Simulation summary

Task: estimate the RPBE result for LiRh3 intermetallic [Imm2, #44] (remark: not checked against measurements).
Answer: squared Drude plasma frequency (ħω_p)² along a 56.3 eV², squared Drude plasma frequency (ħω_p)² along b 21.8 eV² and cc component of the squared intraband plasma frequency, (ħω_p,cc)² 33.5 eV²